Computed values

Ta2NbPd6Al3 in Cmmm by SCAN (remark: doubtful: it includes the strain energy of another functional's geometry) => ΔH_mix relative to NbPd2Al (P4/mmm) and TaPd2Al (P4/mmm) -1.004 meV per atom
orthorhombic TaNb2Pd6Al3 in Cmmm by DFT-LDA (remark: doubtful: it includes the strain energy of another functional's geometry) => ΔH_mix relative to NbPd2Al (P4/mmm) and TaPd2Al (P4/mmm) -0.715 meV per atom